First-principles data

1. RhNi3 (Pm-3m), (111) surface, 4.1 Å film: r²SCAN (remark: doubtful: it includes the strain energy of another functional's geometry) surface energy per unit area 1.97 J/m^2
2. Pd6Ge2Sb (P-62m), (10-10) surface plane, film thickness 12.3 Å: PET-OMat-S (machine-learned potential) surface energy per unit area 1.16 J/m^2
3. Sc2PBi (R-3m), (11-20) surface plane, film thickness 3.8 Å: r²SCAN surface energy per unit area 0.94 J/m^2
4. Ba-Ca-Au compound BaCa2Au2 (Cmc21), (110) surface plane, film thickness 8.3 Å: WC (remark: doubtful: it includes the strain energy of another functional's geometry) surface energy per unit area 0.66 J/m^2